Computed values

1. L12 Pd3Fe in Pm-3m, (111) surface, 6.6 Å film: CHGNet 0.3.0 (machine-learned potential) specific surface energy 0.89 J m-2
2. PbCa₂O₄ in No. 55, (010) face, slab thickness = 4.9 Å: SevenNet-0 (machine-learned potential) specific surface energy 1.00 J m-2
3. BiPtHf in No. 107, (110) face, slab thickness = 12.1 Å: r2SCAN meta-GGA (remark: doubtful: it includes the strain energy of another functional's geometry) specific surface energy 1.04 J m-2
4. VWO₄ in No. 65, (100) face, slab thickness = 13.3 Å: MACE-MPA-0 (machine-learned potential) specific surface energy 1.23 J m-2
5. Sc₂GeHfO₇ in No. 8, (010) face, slab thickness = 13.2 Å: BLYP (remark: doubtful: it includes the strain energy of another functional's geometry) specific surface energy 0.98 J m-2
6. Al₆P₃Sb₂As in No. 5, (100) face, slab thickness = 6.1 Å: PET-OMAD-S (machine-learned potential) specific surface energy 0.74 J m-2
7. Ni₂Pd in No. 15, (001) face, slab thickness = 6.3 Å: GGA-PBEsol specific surface energy 1.95 J m-2
8. beta-Ge₃N₄, (0001) face, slab thickness = 7.7 Å: GGA-PBE (remark: doubtful: it includes the strain energy of another functional's geometry) specific surface energy 1.94 J m-2
9. ZnHg₂Cd₂S₅ in No. 44, (100) face, slab thickness = 8.1 Å: PET-OMat-S (machine-learned potential) specific surface energy 0.26 J m-2
10. chalcopyrite-type SnZnP₂, (110) face, slab thickness = 7.9 Å: GGA-PBE (remark: doubtful: it includes the strain energy of another functional's geometry) specific surface energy 0.74 J m-2
11. Zn₄S₂SeTe in No. 8, (010) face, slab thickness = 6.1 Å: DFT-LDA (remark: doubtful: it includes the strain energy of another functional's geometry) specific surface energy 0.52 J m-2
12. SnGeTe₂ in No. 160, (112̄0) face, slab thickness = 6.4 Å: r2SCAN meta-GGA (remark: doubtful: it includes the strain energy of another functional's geometry) specific surface energy 0.33 J m-2
13. AlCu in R-3m, (11-20) surface, 8.3 Å film: r2SCAN meta-GGA (remark: doubtful: it includes the strain energy of another functional's geometry) specific surface energy 1.30 J m-2
14. wurtzite GaN in P63mc, (10-10) surface, 5.6 Å film: GGA-PBEsol (remark: doubtful: it includes the strain energy of another functional's geometry) specific surface energy 1.55 J m-2
15. Ni₂CoSi₆ in No. 71, (001) face, slab thickness = 17.0 Å: GGA-PBE (remark: doubtful: it includes the strain energy of another functional's geometry) specific surface energy 1.30 J m-2
16. Cu3Au-type InLa₃, (111) face, slab thickness = 11.7 Å: PET-OMat-S (machine-learned potential) specific surface energy 0.60 J m-2
17. WSiC₂ in No. 156, (112̄0) face, slab thickness = 9.3 Å: r2SCAN meta-GGA (remark: doubtful: it includes the strain energy of another functional's geometry) specific surface energy 2.15 J m-2
18. NbWGe2Si2 in C2/m, (100) surface, 8.1 Å film: PET-MAD-S 1.6 (machine-learned potential) specific surface energy 1.58 J m-2
19. Zn₃Cd₂S₅ in No. 160, (112̄0) face, slab thickness = 5.9 Å: GGA-PBEsol specific surface energy 0.45 J m-2
20. Sn₂AgCo in No. 31, (010) face, slab thickness = 6.9 Å: WC (remark: doubtful: it includes the strain energy of another functional's geometry) specific surface energy 0.91 J m-2
21. Ni₂SiGe in No. 26, (010) face, slab thickness = 16.9 Å: MACE-MPA-0 (machine-learned potential) specific surface energy 1.86 J m-2
22. rock-salt BiSc, (001) face, slab thickness = 14.9 Å: PET-MAD-S 1.6 (machine-learned potential) specific surface energy 0.53 J m-2
23. Mg₃SSeTe in No. 156, (112̄0) face, slab thickness = 6.4 Å: GGA-PBE specific surface energy 0.39 J m-2
24. TiSiC₂ in No. 156, (112̄0) face, slab thickness = 9.7 Å: GGA-PBEsol specific surface energy 2.05 J m-2